First-principles data

We ran transition-state theory on r2SCAN+rVV10 on the reaction O-H* + Ru(EtCp)2 → O-Ru(EtCp)* + EtCpH (Ru(EtCp)2 = bis(ethylcyclopentadienyl)ruthenium) at a full inhibitor layer of dichlorodimethylsilane (bound by SiMe2Cl2 + H* → SiC2H6Cl* + HCl; 2.8 per nm²), less one molecule per cell, on amorphous SiO2 surface bearing 4.1 OH groups per nm² (1.45 nm² cell, gas at 10 Pa) (remark: not checked against measurements; one patch of a glass that a learned potential made; the slab has a lower form; with estimated vibrations) and found that its log10 of the rate constant of desorption of the gaseous product in s⁻¹ (250 °C) is 10.3 and its log10 of the reaction probability per collision (250 °C) is -24.4.

We ran G0W0@r2SCAN + r2SCAN relaxation energies on a substitutional Mo impurity at the Nb site in rhombohedral LiNbO3 [R3c] (remark: less sure for a partly filled d or f shell; a charge may not be stable; the host's gap is unsure; not converged with the cell's size; not checked against measurements) and found that its transition level above valence band (+1/0) is 3.76 eV.

When a substitutional Mg impurity at the Al site in alpha-Al2O3 (charge -1, no free-carrier scattering, 1e20 defects/cm³, averaged over directions) is calculated with r2SCAN + T-matrix and Boltzmann transport (remark: this method missed its lab check on dopants that give free carriers; the defect's scattering is probably a little low), the lattice thermal conductivity at 300 K (free paths limited by boundaries to 20 nm) is 12.8 W/(m K), the lattice thermal conductivity at 300 K (free paths limited by boundaries to 100 nm) is 21.6 W/(m K) and the lattice thermal conductivity at 300 K (free paths limited by boundaries to 1000 nm) is 32.2 W/(m K).

We ran ωB97M-V without VV10//ωB97X-D3(BJ) on gaseous BOI (name: iodooxoboron) (remark: not checked against measurements) and found that its mean static electronic polarizability is 7.07 Å³.

When the Σ13 (320) twin boundary in B20 CoSi is calculated with r2SCAN (remark: not checked against measurements), the work of cleaving the perfect crystal on the boundary's planes is 4.19 J/m².

When the first transition state in the aqueous cleavage of the Si-O bond of SiH2(OSiH3)-OSiH3 (a cluster model of hydrogen silsesquioxane) by OH⁻ (3 further explicit waters, etchant at 1 mol/L, associative path; at this point: Si-O forms and H transfer) is calculated with B3LYP-D4/C-PCM, the Si-O distance (bond to the leaving group) is 1.671 Å, the magnitude of the imaginary frequency is 159 cm-1, the Si-O distance (forming bond) is 2.166 Å and the angle between the forming bond and the bond to the leaving group is 83 degrees.

When an O atom (bonded to 1 Ga and 3 Zn; 3.95 Å from the defect) at interstitial H (charge +1; as a hydroxyl; nearest metals Zn at 2.4 Å, Zn at 2.5 Å, Zn at 2.7 Å, Ga at 2.9 Å and In at 2.9 Å) in a-InGaZnO (In:Ga:Zn = 1:3:6) is calculated with r2SCAN (remark: not checked against measurements; a learned potential made the glass; without the cell's charged background, about 0.2 eV higher per unit of positive charge; with the core hole its sign may differ), the initial-state O 1s binding-energy shift (relative to its element's mean in the defect-free film) is 0.26 eV and the initial-state O 1s binding-energy shift (relative to the same atom without the defect) is 0.07 eV.

When interstitial H in zinc-blende AlAs [F-43m] (charge +1, no free-carrier scattering, 1e20 defects/cm³) is calculated with PBEsol (partly with r2SCAN force constants) + T-matrix and Boltzmann transport (remark: the same calculation in r2SCAN missed its lab check on dopants that give free carriers; the defect's scattering is probably a little low; rough, as an atom is too loosely held to be harmonic), the mean phonon-defect scattering rate (0.5 THz) is 46 ns⁻¹, the mean phonon-defect scattering rate (1 THz) is 150 ns⁻¹, the mean phonon-defect scattering rate (1.5 THz) is 44 ns⁻¹, the mean phonon-defect scattering rate (2 THz) is 37 ns⁻¹, the mean phonon-defect scattering rate (3 THz) is 47 ns⁻¹ and the mean phonon-defect scattering rate (4 THz) is 38 ns⁻¹.

We ran RPBE//rev-vdW-DF2 on surface-bound TaF2 on silicon-terminated TaSi2(10-12) (remark: the same calculation in rev-vdW-DF2 missed its lab check) and found that its formation energy (against Ta(s), HF(g) and H2(g)) is -2.50 eV.

We ran r2SCAN+rVV10 on wurtzite Al0.75Sc0.25N with 2.08% of the anions replaced by As (stress-free, one quasi-random Al36Sc12N47As cell) and found that its mean Bader charge of Al is 2.49 e, its mean Bader charge of Sc is 1.89 e, its mean Bader charge of N is -2.34 e and its mean Bader charge of As is -2.15 e.

When an intact N2 molecule in the interstitial space of amorphous In–Ga–Zn oxide (In/Ga/Zn = 4/2/3) (Fermi level at the conduction band minimum, against N2 gas) is calculated with HSE06 (remark: a learned potential made the glass; not checked against measurements; without dispersion), the standard deviation over sites beside voids of the formation energy (charge 0) is 0.40 eV.

We ran r2SCAN on interstitial H in amorphous In-Ga-Zn-O with an In:Ga:Zn atomic ratio of 2:1:1 (mean over sites) (remark: a learned potential made the glass; not checked against measurements; some of its traps are shallow in r2SCAN, and may ionise in a larger cell) and found that its energy as a hydroxyl beside two trapped electrons less that as a hydride (charge -1) is -0.44 eV.

When the etch step (*Si)3SiH + HBr(g) → (*Si)3SiBr + H2(g) (HBr replacing H) on Si(111) capped by a monolayer of H, one on each topmost Si (1.15 nm² cell) is calculated with r2SCAN+rVV10 (remark: this method missed its lab check on barriers), the activation barrier (from the adsorbed state) is 1.19 eV, the transition-state energy (relative to the separated reactants) is 1.06 eV, the reverse barrier (from the adsorbed products) is 2.05 eV and the overall barrier (largest rise from any state to a later one, desorption included) is 1.19 eV.

We ran r2SCAN+rVV10 on Mo(CO)6 on amorphous Si2N2O with NH2, OH and NH surface densities of 1.7, 3.4 and 3.4 nm⁻² (coverage 0.85 per nm², intact) (remark: one small patch, and a learned potential made the glass; the surface is metastable, as it has a lower form) and found that its net Bader charge on the adsorbate is -0.03 e and its vacuum level shift on adsorption is 0.09 eV.

When the transition state for diffusion of H into the Co/Si-terminated CoSi2(110) surface (1.2 H atoms/nm², between its most stable site up to 2.15 Å deep and that 2.15 to 4.3 Å deep) is calculated with rev-vdW-DF2, the height of H above the clean surface's top atoms is -2.45 Å, the distance from H to the nearest Co is 1.58 Å, the distance from H to the nearest Si is 1.72 Å and the Bader charge of H is -0.47 e.

When the ligand transfer F* + TiCl4 → Cl* + TiFCl3, which hands Cl to a top Sn atom (originally bonded to 6 F) on SnF4(001) (1.65 nm² cell) is calculated with r2SCAN+rVV10, the length of the new Cl-Sn bond in the product is 2.27 Å.

We ran r2SCAN on an In atom (bonded to 5 O; 2.29 Å from the defect) at an O vacancy (charge +2; the missing O was bonded to 1 In, 1 Ga and 1 Zn; nearest metals Zn at 1.7 Å, In at 2.3 Å, Ga at 2.3 Å, Ga at 3.3 Å and Zn at 3.5 Å) in low-density amorphous InGaZnO4 (4.75 g/cm³) (remark: such values missed their lab check, which had only other elements; a learned potential made the glass) and found that its quadrupole coupling C_Q of ¹¹⁵In is 295 MHz and its field-gradient asymmetry η is 0.39.

When the Ti-Pd compound Ti2Pd3 [Cmcm] (r2SCAN structure, axes c < b < a) is calculated with PBEsol + Boltzmann transport with a constant mean free path (remark: not checked against measurements), the transverse orbital magnetoresistance Δρ/ρ (averaged over three axes, with field times mean free path at 100 T nm) is 3.1 %, the transverse orbital magnetoresistance Δρ/ρ (averaged over three axes, with field times mean free path at 1000 T nm) is 73 %, the longitudinal orbital magnetoresistance Δρ/ρ (averaged over three axes, with field times mean free path at 100 T nm) is 1.7 % and the longitudinal orbital magnetoresistance Δρ/ρ (averaged over three axes, with field times mean free path at 1000 T nm) is 30 %.

When a single gas-phase pair of neutral C and N atoms (lowest electronic state found, head-on collision, by centre-of-mass energy) is calculated with scalar-relativistic Hartree-Fock (remark: not checked against measurements), the distance of closest approach (at 1 eV) is 0.924 Å, the distance of closest approach (at 3 eV) is 0.893 Å, the distance of closest approach (at 10 eV) is 0.821 Å, the distance of closest approach (at 30 eV) is 0.712 Å, the distance of closest approach (at 100 eV) is 0.547 Å and the distance of closest approach (at 300 eV) is 0.359 Å.

We ran rev-vdW-DF2//r2SCAN+rVV10 on the ligand transfer F* + SiCl4 → Cl* + SiFCl3, which hands Cl to a top La atom (originally bonded to 9 F) on (0001) surface of LaF3 (1.33 nm² cell) (remark: r2SCAN+rVV10 missed its lab check on barriers; other bonds change too) and found that its activation barrier (from the adsorbed state) is 0.38 eV, its transition-state energy (relative to the separated reactants) is -0.04 eV, its reverse barrier (from the adsorbed products) is 1.04 eV and its overall barrier (largest rise from any state to a later one, desorption included) is 0.50 eV.

We ran CCSD(T)//ωB97X-D3(BJ) on the gas-phase dissociative electron attachment e⁻ + PdBr2 → PdBr⁻ + Br (remark: not checked against measurements) and found that its thermochemical threshold energy at 0 K is -0.30 eV.

When a substitutional Ba impurity at the Ga site in monoclinic Ga2O3 (on the 4i site with 4 O neighbours at a mean 1.85 Å) is calculated with r2SCAN with HSE06 band edges + a polaron self-interaction correction (remark: the host's gap may be too narrow; the carriers probably lie mostly on the host's atoms; this method missed its lab check), the transition level above valence band (+2/0) is 1.52 eV, the transition level below conduction band (+2/0) is 2.67 eV, the transition level above valence band (0/-1) is 1.80 eV and the transition level below conduction band (0/-1) is 2.40 eV.

We ran RPBE on rescaled r2SCAN geometries on the Al_Ir + C_i defect complex in Ir [Fm-3m] (108-site supercell) (remark: not checked against measurements; the interaction reaches far, so further shells and periodic images may matter; only an order of magnitude, with no vibrational entropy) and found that its log10 of the equilibrium pairing constant (the pairs' concentration over the product of the lone atoms', all per host atom, in dilute solution at 100 °C) is 3.2 and its log10 of the equilibrium pairing constant (the pairs' concentration over the product of the lone atoms', all per host atom, in dilute solution at 400 °C) is 2.3.

When gaseous [ZnClI]2 is calculated with PBE0-D3(BJ), the Zn-Cl distance (centre to ligand) is 2.285 Å, the Zn-I distance (centre to ligand) is 2.410 Å, the intrinsic atomic orbital charge on the central Zn is 1.27 e, the Bader charge on the central Zn is 0.99 e and the distance between the two central atoms is 3.127 Å.

We ran transition-state theory on RPBE with PBEsol's prefactor on a single adsorbed Rh atom on Rh(111) surface-alloyed with Bi to 25% of the top layer (remark: not checked against measurements; the added element's arrangement is assumed) and found that its rate per path of hopping in the easiest direction (25 °C) is 1000 s⁻¹, its rate per path of hopping in the easiest direction (100 °C) is 64000 s⁻¹, its rate per path of hopping in the easiest direction (250 °C) is 7.1e+06 s⁻¹ and its rate per path of hopping in the easiest direction (400 °C) is 9.7e+07 s⁻¹.

When Zr on In's site in zinc-blende InP [F-43m] (charge +1) is calculated with HSE06, the on-site force constant of Zr (in any direction) is 13.1 eV/Å².

We ran HSE06 (relaxed in HSE06) on interstitial H in amorphous In-Ga-Zn-O with an In:Ga:Zn atomic ratio of 4:1:1 (174-atom sample no. 2, Fermi level at the conduction band minimum, against ½H2) (remark: a learned potential made the glass; the activation energy is too high, to judge by measurements) and found that its lowest formation energy plus long-range migration barrier (charge +1) is 0.06 eV.

When an isolated pair of neutral K and Y atoms (lowest electronic state found, spin-unrestricted) is calculated with scalar-relativistic r2SCAN, the net number of unpaired spins (0.25 Å apart) is 2, the net number of unpaired spins (0.3 Å apart) is 2, the net number of unpaired spins (0.35 Å apart) is 2, the net number of unpaired spins (0.4 Å apart) is 0.00, the net number of unpaired spins (0.45 Å apart) is 0.00 and the net number of unpaired spins (0.5 Å apart) is 0.00.

We ran r2SCAN-D4//PBE0-D3(BJ) on the gas-phase reaction VO(OtBu)3 → VO(OtBu)2 + OtBu (remark: not checked against measurements) and found that its bond dissociation enthalpy at 298 K is 384.0 kJ/mol.

When Cu(110) with one top-layer Cu atom replaced by Al is calculated with BEEF-vdW on rescaled rev-vdW-DF2 geometries (remark: the same calculation in rev-vdW-DF2 missed its lab check on pure metals), the substitution energy (Al taken from solid Al, Cu returned to solid Cu) is -0.51 eV and the segregation energy (from the like site 3.7 Å deep, negative if this site is favored) is 0.13 eV.

We ran HSE06 ΔSCF on r2SCAN geometries on an O atom (of a hydroxyl; neighbours In at 2.20 Å (which has 6 O), In at 2.24 Å (6 O); H at 0.970 Å; 0.97 Å from the defect) at interstitial H (charge -1; as a hydroxyl; nearest metals In at 2.6 Å, In at 2.6 Å, In at 3.2 Å, Ga at 3.3 Å and Zn at 3.7 Å) in a-InGaZnO (In:Ga:Zn = 3:1:1) (remark: a learned potential made the glass; metals trap two of the electrons, and in HSE06 such forms are almost never as stable as charge +1; without the cell's charged background, about 0.2 eV higher per unit of positive charge) and found that its core-level O 1s binding-energy shift (relative to its element's mean in the defect-free film) is 1.48 eV.

When thermal atomic layer deposition of Ru on Ru(0001) from Ru(dmbd)(CO)3 and CH3CH(CH3)OH, with the metal precursor dosed first (doses: 10 Pa for 2 s then 100 Pa for 10 s, with 5 s purges, dmbd: 2,3-dimethylbutadiene) is calculated with a mean-field microkinetic model on r2SCAN+rVV10//rev-vdW-DF2 (worse than guessing on published processes) (remark: this model missed its lab check; the model has no sink for the precursor's carbon, so any that stays limits growth; no growth of Ru, with solid C favoured; that may be false, as this functional puts deposition too far uphill), the net Ru growth per cycle (200 °C) is 0.00 atoms/nm² and the net Ru growth per cycle (300 °C) is 0.00 atoms/nm².